Computed values

rutile GeO₂ (P4₂/mnm), P replacing O (P_{O}), substituted fraction x = 1/16
functional: GGA-PBE
substitution energy: 6.44 eV

CoCO₃ (R3̄c)
functional: vdW-DF-C09
computed largest eigenvalue gap in the neighborhood of the Fermi level: 1.035 eV
computed energy gap between occupied and unoccupied states: 0.109 eV

Ga₂AlAs₂Sb (P3m1)
functional: optB88-vdW
computed electronic band gap: 0.00 eV

ordered MgGe₀.₅Si₀.₅O₃ (R3), neutral Ge vacancy (V_{Ge}), 40-site supercell, all Δμ = 0 relative to the elemental phases
functional: GGA-PBEsol
energy of formation: 10.91 eV

zincblende InBi(110) surface, slab thickness = 9.7 Å
functional: GGA-PBE
IP: 4.15 eV

Mo2S3Se (P-3m1), neutral Se-on-S antisite (site 2 of 3), 36-atom cell, from the pure elements
functional: DFT-LDA
remark: doubtful: it includes the strain energy of another functional's geometry
energy of formation: 0.60 eV

dolomite (CaMgC₂O₆), Al replacing C (Al_{C}), substituted fraction x = 1/8
functional: r²SCAN
unit-cell edge length a: 4.843 Å
unit cell dimension c: 16.03 Å
average nearest-neighbor distance at the 3-coordinate dopant site: 1.725 Å
atomic volume change ΔΩ/Ω_0: 1.893 %

In₃Ga₃Se₂STe₃, nanosheet
functional: PBEsol+D3(BJ)
remark: doubtful
IP: 4.73 eV